- CoAl [R-3m, No. 166]: LDA magnetic moment per atom 0.24 Bohr magnetons per atom
- SiWO4 [Cmmm]: SevenNet-0 (machine-learned potential) (remark: without LO-TO splitting) highest-frequency Γ mode without LO–TO splitting 846 1/cm
- 4H-SnSe2 [P63mc, No. 186]: PBE+D3(BJ) ρ_calc 6.000 g/cm^3, average nearest-neighbor distance ⟨d_NN⟩ 2.732 Å, a-axis lattice constant 3.839 Å, length of lattice vector c 12.00 Å, average nearest-neighbor distance at the 3-coordinate Se site 2.733 Å; vs lab value: SnSe2 (trigonal, P-3m1): density 6.01 g/cm³
- SrPbTi2O6 [P4/mmm, No. 123]: HSE03 calculated smallest direct gap 3.054 eV
- ordered Hf0.5Ti0.5C [P4/mmm, No. 123]: PBE volume per atom 11.5 Å3/atom
- MnCoPtNi [Pmmm, No. 47], (001)-plane biaxial strain: +1.5%: PBE volume per atom 12.9 Å3/atom
- Cr5B3 [I4/mcm, No. 140]: PBEsol electronic DOS in a window of about ±0.4 eV centered on the Fermi energy 0.779 states/eV per atom
- SnSi2GeO8 [P1, No. 1]: vdW-DF-C09 electron effective mass 0.62 mₑ
- ZrSi5C6 [P3m1, No. 156]: GFN1-xTB (tight binding) minimum optical phonon frequency ω_min at the Γ point (imaginary modes negative) 42.10 1/cm
- TiTaCo2 [Pmm2, No. 25]: PBEsol electronic DOS in a window of about ±0.2 eV centered on the Fermi energy 0.971 states/eV per atom, avg. Fermi velocity v_F 2.616 10⁵ m/s
- Ta4VC5 [R-3m, No. 166], (0001)-plane biaxial strain: +2%: PBE a-axis lattice constant 3.199 Å, length of lattice vector c 37.52 Å, ρ_calc 12.50 g/cm^3, average nearest-neighbor distance ⟨d_NN⟩ 2.219 Å, shortest V nearest-neighbour distance 2.178 Å, longest V–X distance (X = first-shell neighbor) 2.178 Å
- TaTi3Si3Ge [Pm, No. 6]: PBE electronic DOS in a window of about ±0.2 eV centered on the Fermi energy 0.593 states/eV per atom
- MgSiO3 [C2/m, No. 12]: PBEsol shortest Mg nearest-neighbour distance 1.980 Å, longest Mg–X distance (X = first-shell neighbor) 2.221 Å
- Rb4EuCl6 [R-3c, No. 167]: PBE+U formation energy -2.44 eV/atom
- Cd5S2SeTe2 [I-4m2, No. 119], -2.4% uniaxial deformation along [001]: Stillinger-Weber (force field) energy difference ΔE with respect to the unstrained lattice 3.031 meV/atom, σ (uniaxial, tension positive) -1.385 GPa
- CsLiCrO4 [F-43m]: AM05 minimum optical phonon frequency ω_min at the Γ point (imaginary modes negative) -68.65 1/cm